Computed values

According to r²SCAN, LaPPd (space group P63/mmc, No. 194) has a density of 7.24 g/cm³, a cohesive energy of 5.25 eV/atom and a states at Fermi level of 0.16 per eV per atom.

At the GGA-PBE level, Ga4Zr (space group I4/mmm, No. 139) (non-spin-polarized) shows a bulk modulus of 85 GPa.

At the r²SCAN level, HfN4Sc2U (space group I4/mmm, No. 139) shows a volume of 12.3 Å³ per atom.

At the HSEsol level, CuKS4Sc2 (space group Cmcm, No. 63) shows an energy of formation of -1.75 eV per atom.

According to r²SCAN, RbOH·H2O (space group Cmc21, No. 36) has a bulk modulus of 25 GPa.

At the r²SCAN+rVV10 level, Rb3Au3PbTe (space group R3m) shows a volume of 32.6 Å³ per atom.

At the an optimally tuned hybrid with spin-orbit coupling level, CsAuO2 (space group Cmcm) shows a computed band gap of 4.18 eV.

At the the RPA on the volume (on PBEsol's orbitals) level, Li2MgTiO4 (space group P2/c) shows a volume by the RPA of 8.91 Å³ per atom.

At the r²SCAN+D4 level, Pt(IO3)2 (space group P-1) shows a density of 6.58 g/cm³ and an energy above competing phases of 119 meV/atom.

According to r²SCAN+rVV10, Ba2GeSe2Te2 (space group P21/m, No. 11) has a computed band gap of 1.11 eV.

At the vdW-DF-cx level, Mg4Sb2SnZn (space group R3m, No. 160) shows a net moment of 0.00 μB per atom.

According to r²SCAN, BeCl4Eu (space group I41/amd, No. 141) has a density of 3.30 g/cm³, an energy above competing phases of 4 meV/atom and a cohesive energy of 4.06 eV/atom.

According to r²SCAN, LuOBr (space group P4/nmm) has a density of 7.38 g/cm³ and a cohesive energy of 5.97 eV/atom.

According to HSE, SeTe2 (space group C2, No. 5) has a computed least direct gap of 0.94 eV.

According to HSE, CmTaO4 (space group C2/c) has a computed band gap of 5.42 eV.

According to r²SCAN+U, CaCrF6K (space group R3, No. 146) has a density of 2.87 g/cm³ and an energy above competing phases of 22 meV/atom.

According to HSE, BaSO4 (space group C2/c) has a computed band gap of 7.75 eV.

According to r²SCAN+U, LiNiO8ScV2 (space group Cm, No. 8) has a net moment of 0.00 μB per atom.

At the r²SCAN level, As12Ni16Y5Zr3 (space group P-62m, No. 189) shows an energy of formation of -0.89 eV per atom.

According to r²SCAN, silicon carbide (SiC) (space group Pbam, No. 55) has an energy of formation of -0.24 eV per atom. As measured, SiC (phase not stated) has a formation enthalpy of -65.3 kJ/mol (298 K).

According to r²SCAN+rVV10, Cl3InTi (space group Pnma, No. 62) has a largest atomic moment of 1.34 μB, a magnetisation of 0.00 T and a lead of parallel spins over the best other order of -99 meV per magnetic atom.

According to HSE, CsRbO (space group F-43m) has a computed least direct gap of 1.52 eV.

According to r²SCAN, LuW (space group Fd-3m, No. 227) has an energy of formation of 0.50 eV per atom.

At the GGA-PBE level, barium carbide (BaC2) (space group Pa-3, No. 205) shows a density of 3.81 g/cm³, an energy above competing phases of 144 meV/atom and a cohesive energy of 5.80 eV/atom. In experiments on BaC2 (tetragonal, I4/mmm), the density is 3.895 g/cm³ (X-ray).

At the r²SCAN level, Be2F6Sr (space group Fmm2, No. 42) shows a volume of 11.6 Å³ per atom.

According to r²SCAN+U, Cr2Li3MnO6 (space group P-1, No. 2) has a volume of 8.9 Å³ per atom.

At the r²SCAN+rVV10 level, CrF6LiV (space group P-31c, No. 163) shows a largest atomic moment of 2.52 μB, a magnetisation of 0.73 T and a lead of parallel spins over the best other order of 10 meV per magnetic atom.

At the r²SCAN+rVV10 level, CsF4La (space group P4/mmm, No. 123) shows a net moment of 0.00 μB per atom.

At the derived from G0W0@HSE06 level, AuO3Rb3Sn2 (space group P-3m1, No. 164) (start: HSE06) shows a widening of HSE06's gap by G0W0 of 1.02 eV.

At the r²SCANh level, Ba4Cu3O8Sc (space group I4/mmm, No. 139) shows a net moment of 0.00 μB per atom.

At the r²SCAN+U level, F2MnNa3O3Rh (space group P3m1, No. 156) shows an energy of formation of -2.12 eV per atom.

At the GGA-PBE level, K2HoIO6 (space group Fm-3m) shows an energy of formation of -1.67 eV per atom.